First-principles data

| Crystal | System | Theory | Remark | Energy relative to AbC AbA stacking [meV per unit cell] |
|---|---|---|---|---|
| parallel bilayer of H-WTe2 on HfS2 in AbC CaC stacking | sites labeled bottom to top, uppercase for anions and lowercase for cations, strained to the same lattice parameter | HSE06-D3(BJ) on r2SCAN+rVV10 geometries | not checked against measurements; rough, as the gap is nearly or fully closed; sensitive to the layer spacing, which this method didn't relax | 136.85 |